First-principles data

At the RPBE level, a (110)-oriented cubic SnPtMg surface [F-43m] shows an Ead of H using RPBE of -0.01 eV, a RPBE-calculated adsorption energy E_ads for CO of -0.84 eV and a ΔE(*H) − ΔE(*CO) (GGA-RPBE) of 0.83 eV.